1. aqueous oxidation of the Si-H bond of Si(SiH3)3-H (a cluster model of silicon) by H2O2 with F⁻, 3 more explicit waters, c(etchant) = 1 mol/L, etchant preassembled, oxidation in multiple steps: ωB97M-V/SMD//B3LYP-D4 (remark: this method missed its lab check) G<sub>rel</sub> of the reactant complex (RC) at 25 °C, with the infinitely separated reactants set to zero 23.6 kJ/mol, G<sub>rel</sub> of the 1st TS (forming Si–F bond, 25 °C, zero at separated reactants) 70.2 kJ/mol, G(adduct intermediate) − G(separated reactants) at 25 °C 50.5 kJ/mol, ΔG(25 °C) for separated reactants → TS2 (Si–H and O–O cleavage with H–O formation and H transfer) 127.4 kJ/mol, ΔG of the product complex vs. separated reactants (25 °C) -380.1 kJ/mol